First-principles data

Q: What does DFT-HSE06 give for scheelite zirconium orthogermanate?
A: The computed smallest direct band-gap energy Eg,dir is 5.90 eV and the computed band-gap energy (incl. SOC) is 5.74 eV.

Task: estimate the DFT-HSE06 result for InAl2P3 (Cc, no. 9).
Answer: computed smallest direct band-gap energy Eg,dir 2.50 eV